Computed values

thermal ALD of Ru on Ru(0001) from Ru(C6H6)(chd), then N2H4, doses: 10 Pa for 2 s then 100 Pa for 10 s, with 5 s purges, chd: 1,3-cyclohexadiene; a mean-field microkinetic model on r2SCAN+rVV10//rev-vdW-DF2 (worse than guessing on published processes) (remark: this model missed its lab check; the model has no sink for the precursor's carbon, so any that stays limits growth; self-limited growth; growth that counts as self-limited may still rise with the dose); net GPC (Ru, 400 °C): 2.8 atoms/nm²